Simulation summary

Calculations on the dissociation of gaseous SiF3(NCO) into SiF3 and NCO with CCSD(T)//ωB97X-D3(BJ) (remark: not checked against measurements) yield a BDE(0 K) of 5.53 eV.
With CCSD(T)//ωB97X-D3(BJ), we obtain for the gas-phase dissociation SnMe(CF3) → Sn(CF3) + CH3 (remark: not checked against measurements) a BDE(0 K) of 2.42 eV.
With ωB97M-V//ωB97X-D3(BJ), we obtain for the gas-phase dissociation Ti(NMe2)3 → Ti(NMe2)2 + NMe2 (remark: not checked against measurements) a BDE(0 K) of 3.57 eV.
With r²SCAN-D4//ωB97X-D3(BJ), we obtain for the gas-phase dissociation GeMe3(OSiH3) → GeMe2(OSiH3) + CH3 (remark: not checked against measurements) a BDE(0 K) of 3.16 eV.
With r²SCAN-D4//ωB97X-D3(BJ), we obtain for the gas-phase dissociation SiMe(CF3) → SiMe + CF3 (remark: not checked against measurements) a BDE(0 K) of 2.88 eV.
With B2GP-PLYP-D3(BJ)//ωB97X-D3(BJ), we obtain for the gas-phase bond fission of TaFCl4 yielding TaFCl3 + Cl (remark: not checked against measurements) a BDE(0 K) of 3.92 eV.
Calculations on the gas-phase dissociation HfCl2(OiPr) → HfCl2 + OiPr with PBE0-D3(BJ)//ωB97X-D3(BJ) (remark: not checked against measurements) yield a BDE(0 K) of 5.29 eV.
Calculations on the gas-phase bond fission of Mo(O)H yielding MoO + H with PBE0-D3(BJ)//ωB97X-D3(BJ) (remark: not checked against measurements) yield a BDE(0 K) of 2.83 eV.
Calculations on the gas-phase dissociation ZnMe(StBu) → ZnMe + StBu with PBE0-D3(BJ)//ωB97X-D3(BJ) (remark: not checked against measurements) yield a BDE(0 K) of 3.40 eV.
Calculations on the gas-phase dissociation ZnCl2(NHMe2) → ZnCl2 + HNMe2 with PBE0-D3(BJ)//ωB97X-D3(BJ) (remark: not checked against measurements) yield a BDE(0 K) of 1.06 eV.
Calculations on the gas-phase dissociation Nb(SiH3)Cl4 → NbCl4 + SiH3 with r²SCAN-D4//ωB97X-D3(BJ) (remark: not checked against measurements) yield a BDE(0 K) of 1.37 eV.
Calculations on the gas-phase dissociation InMe(NiPr2) → InMe + NiPr2 with PBE0-D3(BJ)//ωB97X-D3(BJ) (remark: not checked against measurements) yield a BDE(0 K) of 1.00 eV.
With PBE0-D3(BJ)//ωB97X-D3(BJ), we obtain for the gas-phase dissociation Ir(Me-amd)(CO) → Ir(CO) + Me-amd (Me-amd: N,N'-dimethylacetamidinato) (remark: not checked against measurements) a BDE(0 K) of 3.50 eV.
With B2GP-PLYP-D3(BJ)//ωB97X-D3(BJ), we obtain for the gas-phase dissociation B(NHMe)3 → B(NHMe)2 + NHMe (remark: not checked against measurements) a BDE(0 K) of 5.01 eV.
Calculations on the unimolecular decomposition of CH3CF=CH2 to CH2CFCH2 + H in the gas phase (parent molecule: 2-fluoropropene) with CCSD(T)//ωB97X-D3(BJ) (remark: not checked against measurements) yield a BDE(0 K) of 3.80 eV.
Calculations on the gas-phase dissociation Mo(OEt) → Mo + OEt with B2GP-PLYP-D3(BJ)//ωB97X-D3(BJ) (remark: not checked against measurements; a structure keeps a stray imaginary mode) yield a BDE(0 K) of 3.15 eV.
Calculations on the gas-phase dissociation MgH(OMe) → Mg(OMe) + H with B2GP-PLYP-D3(BJ)//ωB97X-D3(BJ) (remark: not checked against measurements) yield a BDE(0 K) of 2.86 eV.
Calculations on the Ta–H bond in gas-phase TaH with r²SCAN-D4//ωB97X-D3(BJ) (remark: not checked against measurements; a ground state's spin is unsure; an atom's spin-orbit lowering may be too small) yield a BDE(0 K) of 2.62 eV.
Calculations on the gas-phase dissociation FeCp(CO) → Fe(CO) + Cp with ωB97M-V//ωB97X-D3(BJ) (remark: not checked against measurements; a ground state's spin is unsure) yield a BDE(0 K) of 4.12 eV.
With r²SCAN-D4//ωB97X-D3(BJ), we obtain for the gas-phase dissociation InMe(NMe3) → In(NMe3) + CH3 (remark: not checked against measurements) a BDE(0 K) of 2.09 eV.
Calculations on the gas-phase dissociation YMe → Y + CH3 with r²SCAN-D4//ωB97X-D3(BJ) (remark: not checked against measurements; an atom's spin-orbit lowering may be too small) yield a BDE(0 K) of 2.48 eV.
Calculations on the gas-phase dissociation TaCl2(NMe2) → TaCl2 + NMe2 with r²SCAN-D4//ωB97X-D3(BJ) (remark: not checked against measurements; a ground state's spin is unsure) yield a BDE(0 K) of 3.91 eV.
Calculations on the gas-phase dissociation GaMe2Et → GaMeEt + CH3 with PBE0-D3(BJ)//ωB97X-D3(BJ) (remark: not checked against measurements) yield a BDE(0 K) of 3.11 eV.
Calculations on the gas-phase bond fission of SiH3(OH) yielding SiH2(OH) + H with ωB97M-V//ωB97X-D3(BJ) (remark: not checked against measurements) yield a BDE(0 K) of 3.95 eV.
With CCSD(T)//ωB97X-D3(BJ), we obtain for the gas-phase dissociation nHexNH2 → CH3CH2CH2CH2CH2CHNH2 + H (parent molecule: hexylamine) (remark: not checked against measurements) a BDE(0 K) of 3.92 eV.
With ωB97M-V//ωB97X-D3(BJ), we obtain for the gas-phase dissociation Mn(MeCp)(CO)3 → Mn(CO)3 + MeCp (remark: not checked against measurements; the double hybrid and the other functionals disagree) a BDE(0 K) of 4.64 eV.
Calculations on the gas-phase dissociation AlH2(OMe) → AlH2 + OCH3 with CCSD(T)//ωB97X-D3(BJ) (remark: not checked against measurements) yield a BDE(0 K) of 5.02 eV.
With B2GP-PLYP-D3(BJ)//ωB97X-D3(BJ), we obtain for the gas-phase dissociation Sn(allyl)Cl3 → Sn(allyl)Cl2 + Cl (remark: not checked against measurements) a BDE(0 K) of 3.54 eV.
With B2GP-PLYP-D3(BJ)//ωB97X-D3(BJ), we obtain for the gas-phase dissociation La(OMe) → La + OCH3 (remark: not checked against measurements; spin-contaminated; an atom's spin-orbit lowering may be too small) a BDE(0 K) of 5.03 eV.
Calculations on the gas-phase dissociation SiMe2F(NHSiMe3) → SiMe2F + NHSiMe3 with PBE0-D3(BJ)//ωB97X-D3(BJ) (remark: not checked against measurements) yield a BDE(0 K) of 4.95 eV.
Calculations on the gas-phase dissociation GeH2(OMe)2 → GeH(OMe)2 + H with ωB97M-V//ωB97X-D3(BJ) (remark: not checked against measurements) yield a BDE(0 K) of 3.48 eV.
With PBE0-D3(BJ)//ωB97X-D3(BJ), we obtain for the gas-phase dissociation ZnHI → ZnH + I (remark: not checked against measurements) a BDE(0 K) of 3.40 eV.